Calculated properties

SCAN+rVV10 run on Li2 Na2 P2 Sr1 in R-3m, rhombohedral (remark: doubtful: it includes the strain energy of another functional's geometry) finished: formation energy from the elements = -0.83 eV atom⁻¹
r2SCAN run on Al1 Cu3 Te4 in P-43m, cubic, Co atom occupying an Al lattice site (Co_{Al}), substituted fraction x = 1/4 (remark: doubtful) finished: energy of substitution = 1.25 eV
LDA run on Ti4SbN2S in P-6m2, neutral N vacancy, 32-atom cell finished: density of states within about 0.4 eV of the Fermi energy = 0.592 states/eV per atom
r2SCAN run on Zr4Ru5Ga in P4/mmm, neutral Zr-on-Ru antisite (site 1 of 3), 40-atom cell finished: density of states within about 0.4 eV of the Fermi energy = 0.444 states/eV per atom
r2SCAN run on TiMoW4PtAl in Pm finished: V/N = 15.5 Å^3/atom
mBEEF run on Al1 Hf1 Pd5 in P4/mmm, tetragonal, Cd atom occupying a Pd lattice site (Cd_{Pd}) (12-fold site), substituted fraction x = 1/20 finished: density of states within about 0.4 eV of the Fermi energy = 0.137 states/eV per atom
r2SCAN run on Mo1 Ta1 Te4, Bi atom occupying a Te lattice site (Bi_{Te}) (site 2 of 4) in a sheet, substituted fraction x = 1/24 finished: energy of substitution = 1.13 eV
r2SCAN run on Au2 Cu3 In1 Sn6(11-20) slab in R-3, rhombohedral, 7.5 Å thick film finished: surface formation energy = 0.63 J/m^2
PBEsol run on O2 Pb1, (010) slab, ~15 Å thick, outermost O replaced by Se finished: mean distance to the closest neighbouring atom = 2.199 Å, z_max − z_min of the atomic positions = 15.36 Å, substituent–host nearest-neighbor distance in the film = 2.578 Å
r2SCAN run on Cs6 Na2 Pb7 Sb1 in Cm, monoclinic, middle dopant pair (remark: doubtful) finished: pair interaction energy (negative = attractive) = -0.072 eV
HSE12 run on Al1 Mo3 V3(010) slab in P-1, triclinic, 11.3 Å thick film finished: calculated energy gap = 0.00 eV
optB88-vdW run on Ir4 Ru1(110) slab in I4/m, tetragonal, 8.5 Å thick film finished: work function = 5.26 eV
LDA run on ordered GeS0.375Se0.5Te0.125 in Pm, monoclinic, neutral Se-site vacancy (V_{Se}) (site 4 of 4), 32-atom supercell, referenced to the pure elements (remark: doubtful: it includes the strain energy of another functional's geometry) finished: energy of formation = 2.41 eV
PET-OMAD-S (machine-learned potential) run on ordered Ta0.5Nb0.5Te4 in P422, tetragonal finished: formation energy from the elements = -0.30 eV atom⁻¹
BEEF-vdW run on Bi2 Rh1 Y1(100) slab in P4/nmm, tetragonal, 9.0 Å thick film finished: density of states within about 0.2 eV of the Fermi energy = 0.473 states/eV per atom
PBEsol run on ordered Sn0.4375Ge0.5625 in P1, triclinic, neutral antisite Sn on the Ge sublattice (Sn_{Ge}) (site 8 of 9), Sn-rich case, periodic cell with 32 atoms finished: energy of formation = -0.01 eV